According to r2SCAN+rVV10, Ag4SnTe5 (I-4) has a magnetic moment of 0.00 μB per atom. At the r²SCAN level, Sc5Pt2 (Ibam) shows a formation energy of -0.87 eV per atom. At the B3LYP level, Lu7Bi8ScO32 (I222) shows a calculated band gap of 2.34 eV. At the HSE level, KTeF5 (Pbcm) shows a calculated band gap of 6.88 eV.